First-principles data

CsTaCl₃ (P6₃/mmc) | rSCAN (remark: doubtful: it includes the strain energy of another functional's geometry) | ΔEf -1.45 eV/atom
SrZnGe₂O₆ (R3̄) | DFT (r2SCAN) | ΔEf -2.08 eV/atom